DFT results

| Compound | System | Method | Ge-H Wiberg bond order (bond to the leaving group) | Intrinsic atomic orbital charge on the central Ge [e] | Intrinsic atomic orbital charge on the leaving H [e] |
|---|---|---|---|---|---|
| second transition state in the aqueous cleavage of the Ge-H bond of Ge(SiH3)F2-H (a cluster model of SiGe) by water | 3 further explicit waters, in pure water, associative path; at this point: Ge-H breaks and H transfer | ωB97M-V/SMD//B3LYP-D4 | 0.32 | 1.30 | -0.23 |